First-principles data

[r²SCAN + a wind-force scattering model] AuAl (P2_1/m), hop of a host Al atom into an adjacent Al vacancy, Al(2e, NN Au at 2.61 Å) → equivalent site, 3.43 Å hop, fractional displacement (0, -1, 0), cell angle β = 92° (remark: this method missed its lab check; the jump passes through an intermediate minimum): electron-wind coefficient K = Z*_wind ρ for current along the jump (negative for a push along the electron flow) = -91 micro-ohm cm
[PBEsol + a wind-force scattering model] Rh2Si (Pnma), hop of a host Si atom into an adjacent Si vacancy, jump vector (-0.5, 0, -0.29) in fractional coordinates, jump length 3.46 Å (remark: the same calculation in r2SCAN missed its lab check; its sign is often wrong in transition metals): electron-wind coefficient K = Z*_wind ρ for current along the jump (negative for a push along the electron flow) = 146 micro-ohm cm
[LAK + a wind-force scattering model] niobium (Im-3m), migration of a substitutional Ti impurity atom into a neighboring V_Nb, jump vector (0.5, 0.5, 0.5) in fractional coordinates, jump length 2.86 Å (remark: the same calculation in r2SCAN missed its lab check; its sign is often wrong in transition metals): electron-wind coefficient K = Z*_wind ρ for current along the jump (negative for a push along the electron flow) = 71 micro-ohm cm
[RPBE + a wind-force scattering model] PtAl (P2_13), hop of a host Al atom into an adjacent Al vacancy, jump vector (-0.19, 0.31, 0.5) in fractional coordinates, jump length 3.02 Å (remark: the same calculation in r2SCAN missed its lab check; its sign is often wrong in transition metals): electron-wind coefficient K = Z*_wind ρ for current along the jump (negative for a push along the electron flow) = -28 micro-ohm cm